We ran DFT (r2SCAN) on Al2Au4Ag3 in C2/m and found that its DOS at the Fermi level is 0.25 per eV per atom.